First-principles data

orthorhombic NH4BH4 in Pma2 by r2SCAN+rVV10 → mean Bader basin volume (N) 14.7 Å³, mean Bader basin volume (H) 6.1 Å³, mean Bader basin volume (B) 3.6 Å³